Calculated properties

1. strontium mercury bromide (Sr2HgBr6) (P2_1/c, monoclinic): r2SCAN+rVV10 energy above hull 17 meV/atom, cohesive energy 3.28 eV/atom, density 5.20 g/cm³, formation energy with spin-orbit coupling -1.775 eV/atom
2. CsI2O6Rb (Pm, monoclinic): DFT-r2SCAN mean electron effective mass 0.62 electron masses
3. lanthanum platinum germanide (LaPtGe3) (P2/m, monoclinic): DFT-r2SCAN states at Fermi level with spin-orbit coupling 0.30 per eV per atom
4. Sm-Mg-Tl compound SmMgTl (P-62m, hexagonal): DFT-r2SCAN colour CIELAB (L*) 82, colour CIELAB (a*) -4, colour CIELAB (b*) 5, colour CIELAB (C*) 6
5. BaSrCoWO6 (R3m): r2SCAN+U mean spins with what they induce (Co) 3 μB
6. diphosphorus tetroxide (C2/c, monoclinic): r2SCAN+rVV10 distance to the next valence band 0.06 eV
7. niobium iridium boride (Nb2IrB2) (Immm, orthorhombic): DFT-r2SCAN nearest neighbours (B–B) 1.82 Å, nearest neighbours (Ir–B) 2.23 Å, nearest neighbours (Nb–B) 2.45 Å
8. Hf-Zr-Mo-Rh compound HfZrMoRh (P4mm, tetragonal): DFT-r2SCAN states at Fermi level with spin-orbit coupling 0.80 per eV per atom
9. Cu-Ag-Au compound CuAg2Au (I4/mmm, tetragonal): DFT-r2SCAN elastic constant (C11) 160 GPa, elastic constant (C12) 101 GPa, elastic constant (C13) 117 GPa, elastic constant (C33) 140 GPa, elastic constant (C44) 51.6 GPa, elastic constant (C66) 38.4 GPa
10. C15H13ClN2O2S (P-1): r2SCAN+rVV10 volume 10.1 Å³ per atom
11. eta-Fe5Si3: DFT-r2SCAN field gradient Vzz (Si) 3.72 ×10²¹ V/m², field gradient's asymmetry (Si) 0.46
12. Ag5O4PSe (P4/nmm, tetragonal): r2SCAN shifted to the HSE06 gap refractive index at 589 nm (across c) 2.67, refractive index at 589 nm (along c) 2.55
13. C6H6AgNO4 (P2_1/c, monoclinic): r2SCAN+rVV10 mean electron effective mass 1.50 electron masses
14. Cs4MnAs2Cl12 (R-3m): r2SCAN+U+rVV10 electrons per atom (filled shells, Cs 5p) 6.0, band centre from the valence band top (filled shells, Cs 5p) -6.99 eV, electrons per atom (filled shells, Mn 3d) 5.2, band centre from the valence band top (filled shells, Mn 3d) -2.97 eV, electrons per atom (filled shells, As 4s) 1.9, band centre from the valence band top (filled shells, As 4s) -9.72 eV
15. radium arsenide (RaAs3) (C2/m, monoclinic): r2SCAN+rVV10 plasma frequency 0.55 eV, rms Fermi velocity 2.96 ×10⁵ m/s, resistivity times mean free path 514 ×10⁻¹⁶ Ω m², lowest plasma frequency 0.31 eV, highest plasma frequency 0.77 eV, resistivity times mean free path along best axis 284 ×10⁻¹⁶ Ω m²
16. La-Y-Pt compound La3YPt8 (R3m, rhombohedral): DFT-r2SCAN unscreened plasma energy of free electrons 2.82 eV, least unscreened plasma energy over polarisations 2.70 eV, lowest plasmon 12.18 eV, plasmonic quality −ε1/ε2 at 633 nm 0.09, sunlight absorbed by an opaque piece 41 %, daylight through a 10 nm film 20 %